DFT results

* gaseous GaF2(OH), name: difluoro(hydroxo)gallium: ωB97X-D3(BJ) Hirshfeld charge on Ga 0.78 e, charge on each fluorine atom by Hirshfeld partitioning -0.29 e, total Hirshfeld charge on the hydroxido ligand -0.19 e
* gaseous GaH2Br, name: bromodihydridogallium: ωB97X-D3(BJ) Hirshfeld charge on Ga 0.43 e, charge on each hydrogen atom by Hirshfeld partitioning -0.11 e, Hirshfeld charge on Br -0.21 e
* gaseous Ga(GeH3)Cl2⁻, doublet, anion of: dichloro(germyl)gallium: ωB97X-D3(BJ) Hirshfeld charge on Ga 0.06 e, Hirshfeld charge on the germyl ligand -0.29 e, charge on each chlorine atom by Hirshfeld partitioning -0.39 e, Hirshfeld N_α − N_β for the Ga atom 0.65, Hirshfeld spin population on the germyl ligand 0.19, integrated spin density on each Cl atom (Hirshfeld partitioning) 0.08
* gaseous GaCl2(NC4H8), name: dichloro(pyrrolidino)gallium: ωB97X-D3(BJ) Hirshfeld charge on Ga 0.52 e, charge on each chlorine atom by Hirshfeld partitioning -0.21 e, Hirshfeld charge on the pyrrolidino ligand -0.11 e
* gaseous Ga(NHMe), name: (methylamido)gallium: ωB97X-D3(BJ) Hirshfeld charge on Ga 0.22 e, Hirshfeld charge on the methylamido ligand -0.22 e
* gaseous GaFCl2⁻, doublet, anion of: dichlorofluorogallium: ωB97X-D3(BJ) Hirshfeld charge on Ga 0.18 e, Hirshfeld charge on F -0.40 e, charge on each chlorine atom by Hirshfeld partitioning -0.39 e, Hirshfeld N_α − N_β for the Ga atom 0.72, Hirshfeld N_α − N_β for the F atom 0.07, integrated spin density on each Cl atom (Hirshfeld partitioning) 0.11
* gaseous GaF3(thf)⁺, doublet, in loosely held pieces, cation of: trifluoro(tetrahydrofuran)gallium: ωB97X-D3(BJ) Hirshfeld charge on Ga 0.87 e, lowest F Hirshfeld atomic charge -0.28 e, Hirshfeld charge of the most positive fluorine atom -0.24 e, Hirshfeld N_α − N_β for the Ga atom 0.00, integrated spin density on each F atom (Hirshfeld partitioning) 0.00
* gaseous GaBr3(SMe2)⁻, doublet, in loosely held pieces, anion of: tribromo(dimethyl sulfide)gallium: ωB97X-D3(BJ) Hirshfeld charge on Ga 0.12 e, lowest Br Hirshfeld atomic charge -0.36 e, Hirshfeld charge of the most positive bromine atom -0.33 e, Hirshfeld N_α − N_β for the Ga atom 0.62, integrated spin density on each Br atom (Hirshfeld partitioning) 0.12